* InPb₃PSe₃ (R3m): rev-vdW-DF2 D_calc 7.20 g/cm^3, formation energy ΔE_cp relative to the most competing phases 67 meV per atom
* LiTcRu2Rh2 (P-6m2): r2SCAN D_calc 10.40 g/cm^3, formation energy ΔE_cp relative to the most competing phases 71 meV per atom, E_coh 5.27 eV/atom, D(E_F) 0.90 per eV per atom
* Ga₂InLuO₆ (Pna2₁): r2SCAN D_calc 7.33 g/cm^3, formation energy ΔE_cp relative to the most competing phases 43 meV per atom, E_coh 5.40 eV/atom
* Sc₄BI₅ (C2/m): r2SCAN+rVV10 D_calc 4.88 g/cm^3, formation energy ΔE_cp relative to the most competing phases -12 meV per atom, E_coh 4.19 eV/atom, D(E_F) 0.49 per eV per atom
* Nb6GaPb (Pm-3): r2SCAN D_calc 9.51 g/cm^3, formation energy ΔE_cp relative to the most competing phases 57 meV per atom, E_coh 5.61 eV/atom, D(E_F) 1.11 per eV per atom
* ZnPtSc₂ (Fm-3m): PBEsol D_calc 8.30 g/cm^3, D(E_F) 0.53 per eV per atom
* Cd₅Mg₂CaLi₂ (P4/mmm): PBEsol D_calc 5.40 g/cm^3, D(E_F) 0.34 per eV per atom
* UOBr₄ (I4/m): r2SCAN+D4 D_calc 5.09 g/cm^3, formation energy ΔE_cp relative to the most competing phases 9 meV per atom